r²SCAN+rVV10 predicts that ReBrCl6 in C2/c has a distance to the next valence band of its spin of 0.01 eV.
r2SCAN predicts that CeCdAsO in No. 129 has a distance to the next valence band of its spin of 0.00 eV.
r2SCAN predicts that Ag2SiF8 in No. 12 has a distance to the next valence band of its spin of 0.02 eV.
r²SCAN+rVV10 gives Rb5UTe5 in C2/m a distance to the next valence band of its spin of 0.00 eV.
r²SCAN+U+rVV10 gives Cs2WBr4Cl2 in C2/m a distance to the next valence band of its spin of 0.13 eV.
r2SCAN gives KPdCmO3 in No. 12 a distance to the next valence band of its spin of 0.06 eV.
r²SCAN+rVV10 predicts that Cs2VTe2Se in No. 12 has a distance to the next valence band of its spin of 0.00 eV.
r2SCAN gives Li2MnSiS4 in I-4 a distance to the next valence band of its spin of 0.04 eV.
r2SCAN gives MgAuF6 in No. 15 a distance to the next valence band of its spin of 0.93 eV.
r²SCAN+rVV10 predicts that RbFeSeS in No. 71 has a distance to the next valence band of its spin of 0.16 eV.
r²SCAN+U predicts that Rb2MnCl2F2 in No. 139 has a distance to the next valence band of its spin of 0.46 eV.
r2SCAN predicts that Ra2PuAmO6 in No. 225 has a distance to the next valence band of its spin of 0.00 eV.